With PBEsol on HSE06 geometries, we obtain for a Lu–W defect pair (LuHf–WHf) in m-hafnium oxide (charge 0, spin 1/2, about C1 symmetry, nucleus: Hf with 7 O at 2.04 to 2.23 Å, 3.41 Å from the atom with the most spin) (remark: hardly checked against measurements for such a metal; the isotropic part lacks core polarization) an isotropic hyperfine coupling constant of ¹⁷⁷Hf of 30.4 MHz and a ¹⁷⁷Hf dipolar HFC A_dip (A∥ = A_iso + 2A_dip) of 1.07 MHz.
With r2SCAN on HSE06 geometries, we obtain for substitutional Pt on the Hf site (PtHf) in HZO in Pc (polar orthorhombic phase, Hf and Zr in alternate (001) planes, charge +1, spin 1/2, about C1 symmetry, nucleus: Hf with 7 O at 2.01 to 2.43 Å, 2.43 Å from the atom with the most spin) (remark: hardly checked against measurements for such a metal; the isotropic part lacks core polarization) an isotropic hyperfine coupling constant of ¹⁷⁷Hf of -5.06 MHz and a ¹⁷⁷Hf dipolar HFC A_dip (A∥ = A_iso + 2A_dip) of -0.23 MHz.
Calculations on Sc on Hf's site in HfSiO4 in I41/amd (charge 0, spin 1/2, about C1 symmetry, nucleus: Hf with 8 O at 2.07 to 2.30 Å, 2.16 Å from the atom with the most spin) with DD-PBE0 on HSE06 geometries (remark: a lower, rearranged state exists; the isotropic part lacks core polarization) yield an isotropic hyperfine coupling constant of ¹⁷⁷Hf of -17.7 MHz and a ¹⁷⁷Hf dipolar HFC A_dip (A∥ = A_iso + 2A_dip) of -0.66 MHz.
Calculations on Hf on La's site next to Y on La's site in hexagonal La2O3 in P-3m1 (charge 0, spin 1/2, about C1 symmetry, nucleus: Hf with 6 O at 2.10 to 2.16 Å, part of the defect, 3.78 Å from the atom with the most spin) with PBEsol on HSE06 geometries (remark: the isotropic part lacks core polarization) yield an isotropic hyperfine coupling constant of ¹⁷⁷Hf of 15.0 MHz and a ¹⁷⁷Hf dipolar HFC A_dip (A∥ = A_iso + 2A_dip) of 0.23 MHz.